Calculated properties

DFT-PBEsol run on Ni-Ag-Sn compound Ni₂AgSn in Fm-3m, on the lattice of Ni2MnSn finished: density of states N(E) averaged over approximately EF ± 0.2 eV = 0.536 states/eV per atom, ⟨vF⟩ = 6.471 10⁵ m/s, max. atomic spin moment ms = 0.000 μ_B
DFT (LDA) run on ordered W₀.₅Mo₀.₅Se₃ in Pmma finished: calculated electronic band gap = 0.00 eV
DFT-PBE run on orthorhombic LaTiO3 in Pnma finished: density of states N(E) averaged over approximately EF ± 0.4 eV = 0.473 states/eV per atom
DFT-PBE run on indium aluminum oxide InAlO₃ in C2/m finished: E_f = -2.17 eV/atom
hybrid DFT (HSE06) run on CuGaAsBr in I2₁2₁2₁ finished: calculated electronic band gap = 1.03 eV
DFT (r2SCAN) run on lead zirconium oxide PbZrO₃ in Cmcm finished: unit cell dimension a = 8.209 Å, unit-cell parameter b = 8.313 Å, c lattice constant = 8.307 Å, density ρ = 8.117 g/cm^3, avg. NN distance rNN = 2.192 Å, minimum first-shell distance around Pb = 2.489 Å; vs lab value: PbZrO3 (Pbam): density = 8.3 g/cm³
HSE06@PBE run on CdSbS2Br in C2/m, +1.5% uniaxial strain along [100] finished: calculated electronic band gap = 2.29 eV
rSCAN run on tantalum niobium silicide Ta₂NbSi₆ in C222, +1% biaxial strain in the (001) plane finished: density of states N(E) averaged over approximately EF ± 0.2 eV = 0.306 states/eV per atom
PET-MAD-S 1.6+D3(BJ) (machine-learned potential) run on In3GaTeSe3 in P3m1 (remark: without LO-TO splitting) finished: highest optical phonon frequency at Γ = 258 1/cm
DFT-PBEsol run on Ru-Mn-Al compound RuMnAl₂ in P4/mmm finished: density of states N(E) averaged over approximately EF ± 0.2 eV = 0.591 states/eV per atom, ⟨vF⟩ = 3.635 10⁵ m/s, electron spin polarization in an energy window around EF = -49.74 %, max. atomic spin moment ms = 2.290 μ_B
PET-OMAD-S (machine-learned potential) run on zirconium niobium carbide ZrNb₃C₄ in R-3m, +1.5% biaxial strain in the (0001) plane finished: cell volume per atom = 11.6 Å3/atom
HSEsol run on cesium palladium bromide Cs₂PdBr₆ in Fm-3m, on the lattice of Cs2PdI6 finished: calculated electronic band gap = 1.91 eV; vs lab value: unstrained Cs2PdBr6 (Fm-3m): band gap = 1.6 eV